skutterudite NdOs4Sb12 by r²SCAN => N_5d(E_F) of Nd in states/(eV·Nd atom) 0.16, N_5d(E_F) of Os in states/(eV·Os atom) 0.90, N_5s(E_F) of Sb in states/(eV·Sb atom) 0.012, N_5p(E_F) of Sb in states/(eV·Sb atom) 0.47